Simulation summary

formula; space group; method; real part of the dielectric function at 633 nm; Im(ε) at 633 nm
SrIn3Ga; I4mm; DFT-r2SCAN; -0.66; 29
YScNi2Ga2; P-3m1; DFT-r2SCAN; -7.0; 14
ScNiAs; Pnma; DFT-r2SCAN; 8.5; 22
ScPt6Cu; P4/mmm; DFT-r2SCAN; 0.47; 22
BaAl3Ge2; C2/m; DFT-r2SCAN; 15; 23
SrNiAs; I41md; DFT-r2SCAN; -3.8; 9.0
Y2MgIr4Ga3; P-4m2; DFT-r2SCAN; 2.6; 23
NbFeAl2; P4/mmm; DFT-r2SCAN; 3.5; 20
CoSn-type RhPb; -; DFT-r2SCAN; -4.0; 21
LaNi3Al9; R32; DFT-r2SCAN; 15; 25
ZrPtAl2; Pnma; DFT-r2SCAN; 7.7; 27
TaNiZn; Pmma; DFT-r2SCAN; 2.0; 25
CrAl3; Pm-3m; DFT-r2SCAN; 4.6; 26
Sc3Zr; P63/mmc; DFT-r2SCAN; 1.6; 24
ScMnNi; Imma; DFT-r2SCAN; -4.8; 20
Th2Pt4BeSi3; P-4m2; DFT-r2SCAN; 0.83; 13